Computed values

At the harmonic transition-state theory on r²SCAN+rVV10//rev-vdW-DF2 level, the reaction CH3CH2I* → CH3CHI* + H* on Mo(110) precovered with 10.7 CO per nm² (1.12 nm² cell) (remark: the same calculation in rev-vdW-DF2 missed its lab check on clean surfaces' barriers) shows a log10 of the forward rate constant in s⁻¹ at 200 °C of -2.8, a log10 of the forward rate constant in s⁻¹ at 300 °C of -0.2, a log10 of the forward rate constant in s⁻¹ at 400 °C of 1.6 and a log10 of the reactive sticking probability at 300 °C, assuming no blocking by the layer of -12.0.

According to harmonic transition-state theory on r²SCAN+rVV10//rev-vdW-DF2, SiH2Cl2(a) → SiH2Cl(a) + Cl(a) on CoSi2(110)-Co/Si (remark: the same calculation in rev-vdW-DF2 missed its lab check on barriers; it probably has a faster way to split) has a log10 of the forward rate constant in s⁻¹ at 200 °C of 7.4, a log10 of the forward rate constant in s⁻¹ at 300 °C of 8.2, a log10 of the forward rate constant in s⁻¹ at 400 °C of 8.8, a log10 of the backward rate constant in site⁻¹ s⁻¹ at 300 °C and unit coverages of -1.8 and a log10 of the probability of reaction per surface impingement from the gas at 300 °C of -4.0.

According to harmonic transition-state theory on RPBE//rev-vdW-DF2, the reaction Ni(CH2CHCH2)(Cp)* → Ni(Cp)* + CH2CHCH2* on Al/Ni-terminated NiAl(110) precovered with 10.7 H per nm² (simulation cell of 0.94 nm² in the surface plane) (remark: DFT didn't follow the whole path; may be too fast, as any rise to the separated fragments isn't counted; the reactant is unbound in this method, so this means little) has a log10 of the forward rate constant in s⁻¹ at 200 °C of 1.3, a log10 of the forward rate constant in s⁻¹ at 300 °C of 3.2 and a log10 of the forward rate constant in s⁻¹ at 400 °C of 4.6.

According to harmonic transition-state theory on optB88-vdW//rev-vdW-DF2, the RuO3(OH)* + H* → RuO3* + H2O* step on the (110) surface of RuAl with mixed Al/Ru termination (remark: the same calculation in rev-vdW-DF2 missed its lab check on barriers; the saddle is only one stage's, and another may be higher; DFT didn't follow the whole path) has a log10 of the forward rate constant in site⁻¹ s⁻¹ at 200 °C and unit coverages of -2.6, a log10 of the forward rate constant in site⁻¹ s⁻¹ at 300 °C and unit coverages of 0.0, a log10 of the forward rate constant in site⁻¹ s⁻¹ at 400 °C and unit coverages of 1.8 and a log10 of the backward rate constant in site⁻¹ s⁻¹ at 300 °C and unit coverages of 6.6.

At the harmonic transition-state theory on r²SCAN+rVV10//rev-vdW-DF2 level, the reaction Al(CH3)3* → Al(CH3)2* + CH3* on Ru(10-15) precovered with 1.8 acac per nm² (1.69 nm² cell, acac: acetylacetonate) (remark: the same calculation in rev-vdW-DF2 missed its lab check on clean surfaces' barriers; may be too fast, as any rise to the separated fragments isn't counted) shows a log10 of the forward rate constant in s⁻¹ at 200 °C of 12.0, a log10 of the forward rate constant in s⁻¹ at 300 °C of 12.1, a log10 of the forward rate constant in s⁻¹ at 400 °C of 12.2 and a log10 of the reactive sticking probability at 300 °C, assuming no blocking by the layer of 0.0.

At the harmonic transition-state theory on rev-vdW-DF2 level, the elementary step CCHCHO* + * → CCHCO* + H* on Pt(111) (remark: this method missed its lab check on barriers) shows a log10 of the forward rate constant in s⁻¹ at 200 °C of 8.8, a log10 of the forward rate constant in s⁻¹ at 300 °C of 9.7, a log10 of the forward rate constant in s⁻¹ at 400 °C of 10.3 and a log10 of the backward rate constant in site⁻¹ s⁻¹ at 300 °C and unit coverages of 5.0.

At the harmonic transition-state theory on RPBE//rev-vdW-DF2 level, the reaction Hf(Cp)* + H* → Hf* + CpH* on Hf/N-terminated HfN(100) (remark: a lower minimum lies just before the saddle; only an estimate, as no saddle converged) shows a log10 of the forward rate constant in site⁻¹ s⁻¹ at 200 °C and unit coverages of -18.2, a log10 of the forward rate constant in site⁻¹ s⁻¹ at 300 °C and unit coverages of -12.8 and a log10 of the forward rate constant in site⁻¹ s⁻¹ at 400 °C and unit coverages of -9.0.

At the harmonic transition-state theory on r²SCAN+rVV10//rev-vdW-DF2 level, the reaction Al(C2H5)Cl2* → AlCl2* + C2H5* on Al-terminated Ni2Al3(10-11) (remark: the same calculation in rev-vdW-DF2 missed its lab check on barriers) shows a log10 of the forward rate constant in s⁻¹ at 200 °C of 3.8, a log10 of the forward rate constant in s⁻¹ at 300 °C of 5.3, a log10 of the forward rate constant in s⁻¹ at 400 °C of 6.3, a log10 of the backward rate constant in site⁻¹ s⁻¹ at 300 °C and unit coverages of 7.6 and a log10 of the probability of reaction per surface impingement from the gas at 300 °C of 0.0.

According to harmonic transition-state theory on optB88-vdW//rev-vdW-DF2, the reaction Al(CH3)2* → Al(CH3)* + CH3* on Rh(100) (remark: the same calculation in rev-vdW-DF2 missed its lab check on barriers; the saddle is mainly another motion than the bond's breaking) has a log10 of the forward rate constant in s⁻¹ at 200 °C of 11.0, a log10 of the forward rate constant in s⁻¹ at 300 °C of 11.2, a log10 of the forward rate constant in s⁻¹ at 400 °C of 11.3 and a log10 of the backward rate constant in site⁻¹ s⁻¹ at 300 °C and unit coverages of 4.8.

At the harmonic transition-state theory on optB88-vdW//rev-vdW-DF2 level, the reaction Zr(CH3C(CH2)CH3)Cp2Cl* → ZrCp2Cl* + CH3C(CH2)CH3* on Al-terminated D023-ZrAl3(110) (remark: the same calculation in rev-vdW-DF2 missed its lab check on barriers; no saddle was found on the path) shows a log10 of the forward rate constant in s⁻¹ at 200 °C of 11.7, a log10 of the forward rate constant in s⁻¹ at 300 °C of 12.1, a log10 of the forward rate constant in s⁻¹ at 400 °C of 12.4 and a log10 of the backward rate constant in site⁻¹ s⁻¹ at 300 °C and unit coverages of 4.8.

According to harmonic transition-state theory on r²SCAN+rVV10//rev-vdW-DF2, the reaction Cu(hfac)(cod)* → Cu(CF3C(O)CC(CF3)O)(cod)* + H* on Al-terminated θ-CuAl2(001) precovered with 1.6 CH3CH(CH2)CH3 per nm² (1.83 nm² cell, cod: 1,5-cyclooctadiene, hfac: hexafluoroacetylacetonate) (remark: the same calculation in rev-vdW-DF2 missed its lab check on clean surfaces' barriers; the surface itself rearranges; an adsorbed state may be short-lived; it may split as it lands; the layer has a lower arrangement that the search missed; the layer rearranges into a lower form than its reference; may be too fast, as any rise to the separated fragments isn't counted) has a log10 of the forward rate constant in s⁻¹ at 200 °C of -9.6, a log10 of the forward rate constant in s⁻¹ at 300 °C of -5.5 and a log10 of the forward rate constant in s⁻¹ at 400 °C of -2.6.

According to harmonic transition-state theory on r²SCAN+rVV10//rev-vdW-DF2, the reaction HCl* + O* → OH* + Cl* on Ni(111) (remark: the same calculation in rev-vdW-DF2 missed its lab check on barriers; the path may rise further; only an estimate, as no saddle converged) has a log10 of the forward rate constant in site⁻¹ s⁻¹ at 200 °C and unit coverages of 13.0, a log10 of the forward rate constant in site⁻¹ s⁻¹ at 300 °C and unit coverages of 12.7, a log10 of the forward rate constant in site⁻¹ s⁻¹ at 400 °C and unit coverages of 12.4 and a log10 of the backward rate constant in site⁻¹ s⁻¹ at 300 °C and unit coverages of -1.5.

At the harmonic transition-state theory on rev-vdW-DF2 level, the reaction SiH3N(CH3)2* → SiH2N(CH3)2* + H* on Si-terminated C54-TiSi2(111) precovered with 3.9 (Cp) per nm² (1.82 nm² cell) (remark: this method missed its lab check on clean surfaces' barriers; it may split as it lands; the layer has a lower arrangement that the search missed; getting through the layer probably has a higher barrier; may be too fast, as any rise to the separated fragments isn't counted) shows a log10 of the forward rate constant in s⁻¹ at 200 °C of 4.0, a log10 of the forward rate constant in s⁻¹ at 300 °C of 5.0 and a log10 of the forward rate constant in s⁻¹ at 400 °C of 5.8.

At the harmonic transition-state theory on r²SCAN+rVV10//rev-vdW-DF2 level, dissociation of adsorbed Si2H6 into SiH3SiH2* and H* on Si-terminated WSi2(112) (tetragonal phase) bearing 4.8 CH3 per nm² (simulation cell of 1.24 nm² in the surface plane) (remark: the same calculation in rev-vdW-DF2 missed its lab check on clean surfaces' barriers) shows a log10 of the forward rate constant in s⁻¹ at 200 °C of 3.5, a log10 of the forward rate constant in s⁻¹ at 300 °C of 4.8, a log10 of the forward rate constant in s⁻¹ at 400 °C of 5.7 and a log10 of the reactive sticking probability at 300 °C, assuming no blocking by the layer of -8.6.

At the harmonic transition-state theory on optB88-vdW//rev-vdW-DF2 level, the reaction Ir(EtCp)(chd)* → Ir(cyclo[C(CHCH3)CHCHCHCH])(chd)* + H* on Ir(111) precovered with 5.6 NH per nm² (1.61 nm² cell, chd: 1,3-cyclohexadiene) (remark: the same calculation in rev-vdW-DF2 missed its lab check on clean surfaces' barriers; the layer rearranges into a lower form than its reference; the barrier may be too high, as the path starts above the reactants' lowest state; counts from the reactant's rearranged layer; the top may be too high, as its layer is in a higher form than the reactant's; the search may have missed a lower arrangement of the layer; may be too fast, as any rise to the separated fragments isn't counted) shows a log10 of the forward rate constant in s⁻¹ at 200 °C of -2.6, a log10 of the forward rate constant in s⁻¹ at 300 °C of 0.0 and a log10 of the forward rate constant in s⁻¹ at 400 °C of 1.9.

At the harmonic transition-state theory on r²SCAN+rVV10//rev-vdW-DF2 level, the reaction cyclo[C(CH3)N(CH3)SiHN(CH3)]* → SiHN(C(CH3)(NCH3))(CH3)* on Ni/Si-terminated NiSi(010) (axes b < a < c) (remark: the same calculation in rev-vdW-DF2 missed its lab check on barriers) shows a log10 of the forward rate constant in s⁻¹ at 200 °C of 12.4, a log10 of the forward rate constant in s⁻¹ at 300 °C of 12.5, a log10 of the forward rate constant in s⁻¹ at 400 °C of 12.6 and a log₁₀ of the backward rate constant k_b (s⁻¹) at 300 °C of 10.9.

According to harmonic transition-state theory on RPBE//rev-vdW-DF2, the reaction Ti(N(CH3)2)2Cl2* + H* → Ti(N(CH3)2)Cl2* + HN(CH3)2* on Si/Ti-terminated Ti5Si3(0001) (remark: the program warned about an electronic state; the barrier may be far too high, as the path may not begin at the reactant's lowest pose) has a log10 of the forward rate constant in site⁻¹ s⁻¹ at 200 °C and unit coverages of -6.9, a log10 of the forward rate constant in site⁻¹ s⁻¹ at 300 °C and unit coverages of -3.2, a log10 of the forward rate constant in site⁻¹ s⁻¹ at 400 °C and unit coverages of -0.6 and a log10 of the backward rate constant in site⁻¹ s⁻¹ at 300 °C and unit coverages of -1.2.

According to harmonic transition-state theory on RPBE//rev-vdW-DF2, the reaction Zr(CH3)2Cp2* → Zr(cyclo[CCHCHCHCH])(CH3)2(Cp)* + H* on Si-terminated ZrSi2(021) (axes c < a < b) (remark: a lower path, on which other bonds change too, may exist) has a log10 of the forward rate constant in s⁻¹ at 200 °C of -5.6, a log10 of the forward rate constant in s⁻¹ at 300 °C of -2.6, a log10 of the forward rate constant in s⁻¹ at 400 °C of -0.5, a log10 of the backward rate constant in site⁻¹ s⁻¹ at 300 °C and unit coverages of -3.6 and a log10 of the probability of reaction per surface impingement from the gas at 300 °C of -22.5.

According to harmonic transition-state theory on RPBE//rev-vdW-DF2, SiH2I2* → SiH2I* + I* on a CoSi(100) slab (Co/Si-terminated) with a preadsorbed EtCp coverage of 1.9 nm⁻² (simulation cell of 1.56 nm² in the surface plane) (remark: it may split as it lands; the barrier may be too low, as DFT didn't follow the whole path) has a log10 of the forward rate constant in s⁻¹ at 200 °C of 4.4, a log10 of the forward rate constant in s⁻¹ at 300 °C of 5.9 and a log10 of the forward rate constant in s⁻¹ at 400 °C of 6.9.

At the harmonic transition-state theory on r²SCAN+rVV10//rev-vdW-DF2 level, the dissociation of adsorbed SiCl2 into adsorbed SiCl and Cl on the C-covered, Si-terminated Mo3Si(110) surface (8.9 C nm⁻²) (simulation cell of 1.35 nm² in the surface plane) (remark: the same calculation in rev-vdW-DF2 missed its lab check on clean surfaces' barriers; the surface itself rearranges; an adsorbed state may be short-lived; the saddle has no imaginary mode on a rigid slab; may include a further rebuilding of the surface) shows a log10 of the forward rate constant in s⁻¹ at 200 °C of 6.7, a log10 of the forward rate constant in s⁻¹ at 300 °C of 7.8 and a log10 of the forward rate constant in s⁻¹ at 400 °C of 8.6.

According to harmonic transition-state theory on rev-vdW-DF2, the decomposition Al(CH3)3Cl* → Al(CH3)2Cl* + CH3* on CuAl(001) in its η2 phase (Al/Cu-terminated, axes b < c < a) (remark: this method missed its lab check on barriers; further bonds break past the saddle) has a log10 of the forward rate constant in s⁻¹ at 200 °C of 10.7, a log10 of the forward rate constant in s⁻¹ at 300 °C of 10.8, a log10 of the forward rate constant in s⁻¹ at 400 °C of 11.0 and a log10 of the backward rate constant in site⁻¹ s⁻¹ at 300 °C and unit coverages of 4.6.

At the harmonic transition-state theory on rev-vdW-DF2 level, SiH3N(CH3)2* → N(CH3)2* + SiH3* on tetragonal MoSi2(112) (Si-terminated) with 6.5 Br/nm² preadsorbed (simulation cell of 1.24 nm² in the surface plane) (remark: this method missed its lab check on clean surfaces' barriers; the surface itself rearranges; the layer rearranges into a higher form than its reference, and a lower one may exist; the layer has a lower arrangement that the search missed; the barrier may be too high, as the path starts above the reactants' lowest state; may be too fast, as any rise to the separated fragments isn't counted) shows a log10 of the forward rate constant in s⁻¹ at 200 °C of -6.2, a log10 of the forward rate constant in s⁻¹ at 300 °C of -2.9 and a log10 of the forward rate constant in s⁻¹ at 400 °C of -0.6.

According to harmonic transition-state theory on RPBE//rev-vdW-DF2, the reaction Al(C2H5)2(EtCp)* → Al(C2H5)2* + (EtCp)* on Al/Ir-terminated IrAl(110) (remark: an adsorbate's ring lies on the surface, and has nearly left its metal) has a log10 of the forward rate constant in s⁻¹ at 200 °C of 6.3, a log10 of the forward rate constant in s⁻¹ at 300 °C of 7.5 and a log10 of the forward rate constant in s⁻¹ at 400 °C of 8.4.

According to harmonic transition-state theory on r²SCAN+rVV10//rev-vdW-DF2, hydrogen transfer from HN(CH3)2* to the Sc/Si-terminated ScSi(010) surface (c < a < b axis convention) to give N(CH3)2* and H* (remark: the same calculation in rev-vdW-DF2 missed its lab check on barriers) has a log10 of the forward rate constant in s⁻¹ at 200 °C of 4.4, a log10 of the forward rate constant in s⁻¹ at 300 °C of 5.8, a log10 of the forward rate constant in s⁻¹ at 400 °C of 6.8, a log10 of the backward rate constant in site⁻¹ s⁻¹ at 300 °C and unit coverages of 1.2 and a log10 of the probability of reaction per surface impingement from the gas at 300 °C of -0.5.

According to harmonic transition-state theory on optB88-vdW//rev-vdW-DF2, the reaction Al(iPr-amd)(CH3)2* → Al(iPr-amd)(CH3)* + CH3* on Co(0001) (iPr-amd: N,N'-diisopropylacetamidinate) (remark: the same calculation in rev-vdW-DF2 missed its lab check on barriers; no saddle, as the path falls straight to the products) has a log10 of the forward rate constant in s⁻¹ at 200 °C of 5.5, a log10 of the forward rate constant in s⁻¹ at 300 °C of 6.1, a log10 of the forward rate constant in s⁻¹ at 400 °C of 6.5, a log10 of the backward rate constant in site⁻¹ s⁻¹ at 300 °C and unit coverages of 1.8 and a log10 of the probability of reaction per surface impingement from the gas at 300 °C of -1.5.

According to harmonic transition-state theory on r²SCAN+rVV10//rev-vdW-DF2, the reaction Mo(N(CH3)2)4(NH3)* → Mo(N(CH3)2)3(NH3)* + N(CH3)2* on Mo/N-terminated β-Mo2N(001) (remark: the same calculation in rev-vdW-DF2 missed its lab check on barriers; may include the slab's own magnetism; only an estimate, as no saddle converged) has a log10 of the forward rate constant in s⁻¹ at 200 °C of 9.0, a log10 of the forward rate constant in s⁻¹ at 300 °C of 9.7 and a log10 of the forward rate constant in s⁻¹ at 400 °C of 10.2.